DFT results

With r2SCAN+rVV10, we obtain for chalcopyrite SnMgP₂ a formation energy per atom of -0.41 eV/atom. With r2SCAN+rVV10, we obtain for Rh₂RbP₂ (P4/mmm) a formation energy per atom of -0.50 eV/atom. With r²SCAN, we obtain for Rh₂ScLu (Fm-3m) a net magnetic moment μ of 0.00 μB/atom. Calculations on Lu₂SbO₂ (I4/mmm) with r2SCAN+rVV10 yield a volume of 18.2 Å3/atom. With r²SCAN, we obtain for Tl2YSbS4 (P2/c) a net magnetic moment μ of 0.00 μB/atom. Calculations on dolomite-type MgSnB₂O₆ with HSE06 yield a computed lowest direct bandgap of 6.00 eV. Measurements on Y2O3 (Ia-3) find a density of 5 g/cm³ (cubic, theoretical density, X-ray and pycnometer) and a cohesive energy of 7.27 eV per atom (cubic, atomization enthalpy at 298 K, thermochemical cycle). With r²SCAN, we obtain for cubic Y2O3 (Ia-3) a D_calc of 5.02 g/cm³, a formation energy with respect to competing phases of -552 meV per atom and an energy of cohesion of 7.22 eV/atom. With HSE06, we obtain for BaAu2GeSe4 (I222) a computed energy gap of 1.04 eV. With HSE06+D3, we obtain for GaSI (Pca21) a volume of 29.1 Å3/atom. Calculations on NaSbBr2F2 (P1) with r²SCAN yield a formation energy per atom of -1.81 eV/atom. Calculations on SnPBr (P3m1) with r2SCAN+rVV10 with independent particles and r2SCAN+rVV10's gap yield an ion-clamped dielectric constant within the independent-particle approximation (IPA) of 7.26 and a polarization anisotropy of the absorption onset of 0.53 eV. With r²SCAN, we obtain for PdCaN (P4/mmm) a formation energy per atom of -0.63 eV/atom. With r2SCAN+rVV10, we obtain for AgBa₂S₂Br₂ (I4/mmm) a D_calc of 4.95 g/cm³, a formation energy with respect to competing phases of 7 meV per atom, an energy of cohesion of 4.22 eV/atom and a density of states at the Fermi level of 0.10 per eV per atom. With r²SCAN, we obtain for Bi2ScGaO6 (R3) a net magnetic moment μ of 0.00 μB/atom. Calculations on LiHCl₂ (Pnnm) with time-dependent LDA yield a main EELS peak energy (TDDFT) of 20.5 eV. Calculations on BaRaN₂H₂ (I4₁md) with r²SCAN yield a net magnetic moment μ of 0.00 μB/atom. Calculations on Na5InO4 (P-42m) with HSE06 yield a computed energy gap of 2.93 eV. Calculations on MgInCl3 (R-3c) with r2SCAN+rVV10 (remark: without LO-TO splitting) yield a top zone-centre optical mode of 300 1/cm. With r2SCAN+rVV10, we obtain for Sc₄CI₄Cl (C2/m) a ħω_p (max) of 2.59 eV and a plasma frequency anisotropy ω_p,max/ω_p,mid of 2.5. With GGA-PBE, we obtain for IrHfAs (P6₃mc) a net magnetic moment μ of 0.00 μB/atom. Calculations on CuLuTe₂ (P2₁/m) with HSE06 yield a computed energy gap of 1.13 eV. Calculations on Ag₂SrGeSe₄ (I222) with r2SCAN+rVV10 yield a maximum eigenvalue of the hole effective-mass tensor of 0.73 m_0, a splitting between the top two valence bands at the VBM of 1.88 eV, a smallest splitting between the lowest and next conduction bands near the conduction band minimum of 1.50 eV, a minimum VB1–VB2 splitting over states near the VBM of 1.77 eV and a heaviest directional mass among electrons and holes of 0.73 m_0. Calculations on PtBaGe₂ (Cmcm) with PBEsol with the coupling to phonons yield an electronic heat capacity coefficient γ_el of 7.84 mJ/(mol K²). Calculations on Mg₂Li₂Te₃ (R-3m) with r2SCAN+rVV10 yield a net magnetic moment μ of 0.00 μB/atom. Calculations on Y₂CF₂ (R-3m) with vdW-DF3-opt2 yield a computed lowest direct bandgap of 1.14 eV. Calculations on Mg3Al6Pb2C5 (P-3m1) with r2SCAN+rVV10 yield a computed energy gap of 0.00 eV. Calculations on Ca₂SrSb₂ (P-3m1) with r2SCAN+rVV10 yield a volume of 35.9 Å3/atom. With r²SCAN, we obtain for ReLi₅O₆ (P3₁12) a net magnetic moment μ of 0.00 μB/atom. With HSE06, we obtain for Sn₂CsI₄Br (I4/mcm) a computed energy gap of 2.52 eV. Calculations on CuLaSi (P-6m2) with r²SCAN yield a ρ_ph(300 K) along the best-conducting direction (r2SCAN) of 49.04 uOhm cm, a resistivity anisotropy ρ_max/ρ_min (r2SCAN) of 3.1, a Ziman resistivity ρ_e-ph at T = 77 K (r²SCAN) of 10.48 uOhm cm, a r2SCAN phonon-limited TCR at 300 K of 0.361 % per K, a τ_Drude (300 K, r2SCAN) of 11.2 fs and a ħω_p (r²SCAN) of 2.63 eV. With r2SCAN, for the best-conducting or the mean polarisation, we obtain for CdCs₇BC₅₇ (Pm) (wavelength: 633, thickness: 10) a lowest plasmon energy for the electric field along the most conductive direction or averaged over directions of 1.94 eV. Calculations on WBi₂O₆ (Aea2) with DD-r2SCANH with spin-orbit coupling yield a computed energy gap of 3.69 eV.